Calculated properties

Calculations on the aqueous cleavage of the Si-Si bond of Si(SiH3)2F-SiH3 (a cluster model of silicon) by NH2O⁻ (3 further explicit waters, etchant at 1 mol/L, associative path) with ωB97M-V/SMD//B3LYP-D4 (remark: this method missed its lab check; no saddle was found, so a constrained structure stands in for it) yield a free energy of the Si–O bond-forming transition state TS1 relative to the isolated reactants at 25 °C of 27.2 kJ/mol.
With ωB97M-V/C-PCM//B3LYP-D4, we obtain for the Si-N cleavage reaction in silicon nitride wet etching by aqueous NH2O⁻ (model cluster Si(NH2)3-N(SiH3)2) (microsolvated by 3 extra waters, 1 mol/L etchant, associative route) (remark: this method missed its lab check; no saddle was found, so a constrained structure stands in for it) a free energy of the Si–O bond-forming transition state TS1 relative to the isolated reactants at 25 °C of 39.2 kJ/mol.
Calculations on the Si-O bond-breaking reaction between the SiON model cluster Si(OH)3-OSi(NH2)3 and water in aqueous solution (associative route in pure H₂O, 3 explicit waters in addition to the reactants) with ωB97M-V/C-PCM//B3LYP-D4 (remark: this method missed its lab check; in ωB97M-V/SMD it lies below a neighboring minimum, so is no barrier from that side) yield a free energy of the Si–O bond-forming transition state TS1 relative to the isolated reactants at 25 °C of 60.6 kJ/mol.
With r2SCAN-D4/SMD//B3LYP-D4, we obtain for aqueous-phase W–O bond scission in the WO3 cluster model WO2(OH)-OWO2OH by CH3COOH (3 extra explicit H2O, [etchant] = 1 M, incoming ligand coordinates to the metal first) (remark: this method missed its lab check; includes the metal's uptake of water; the metal may hold too few waters; forms with a further bridge, which can be much lower, were left out) a free energy of the W–O bond-forming transition state TS1 relative to the isolated reactants at 25 °C of -29.9 kJ/mol, a Gibbs free energy of the first intermediate (bond intact, new non-water ligand on the metal) relative to the separated reactants at 25 °C of -48.2 kJ/mol, a G(TS2) − G(separated reactants) for H transfer at 25 °C of -32.6 kJ/mol, a ΔG(separated reactants → Int2) at 25 °C, with the bond still intact and a new ligand other than water on the metal of -29.7 kJ/mol and a relative Gibbs energy of TS3 (W-O scission, 25 °C, separated reactants = 0) of -7.5 kJ/mol.
Calculations on the aqueous cleavage of the Si-F bond of Si(OSiH3)3-F (a cluster model of fluorinated SiO2) by OH⁻ (microsolvated by 3 extra waters, 1 mol/L etchant, associative route) with ωB97M-V/C-PCM//B3LYP-D4 (remark: this method missed its lab check; no saddle was found, so a constrained structure stands in for it) yield a free energy of the Si–O bond-forming transition state TS1 relative to the isolated reactants at 25 °C of 39.3 kJ/mol.
With LC-ωPBE-D3(BJ)/SMD//B3LYP-D4, we obtain for the aqueous etch step in which water breaks the Ge-O bond of Ge(OH)3-OSiH3 (cluster model for SiGe oxide) (associative route in pure H₂O, 2 explicit waters in addition to the reactants) (remark: this method missed its lab check; in ωB97M-V/SMD it lies below a neighboring minimum, so is no barrier from that side) a free energy of the Ge–O bond-forming transition state TS1 relative to the isolated reactants at 25 °C of 31.9 kJ/mol, a relative Gibbs energy of TS2 (2 H transfers, 25 °C, separated reactants = 0) of 61.1 kJ/mol and a G(TS4) − G(separated reactants) for Ge-O cleavage at 25 °C of 50.3 kJ/mol.
Calculations on the etch reaction in which H3PO4 in water breaks the Zn-O bond of Zn(OH)(H2O)2-OSn(OH)3 (a cluster mimicking IGZO, ITO or another oxide of In, Ga, Zn or Sn) (3 extra explicit H2O, [etchant] = 1 M, incoming ligand coordinates to the metal first) with LC-ωPBE-D3(BJ)/SMD//B3LYP-D4 (remark: this method missed its lab check; a structure keeps a stray imaginary mode; includes the metal's uptake of water; the metal may hold too few waters; forms with a further bridge, which can be much lower, were left out) yield a free energy of the Zn–O bond-forming transition state TS1 relative to the isolated reactants at 25 °C of -123.7 kJ/mol.
Calculations on the splitting of the Si–Cl bond in Si(SiH3)3–Cl (a cluster mimicking Si after halogen-based etching) on reaction with HF under aqueous conditions (1 additional explicit water molecule(s), etchant 1 mol/L, associative pathway) with LC-ωPBE-D3(BJ)/SMD//B3LYP-D4 (remark: this method missed its lab check; in ωB97M-V/SMD it lies below a neighboring minimum, so is no barrier from that side) yield a free energy of TS1 (Si–F formation with H transfer) relative to the isolated reactants at 25 °C of 48.0 kJ/mol.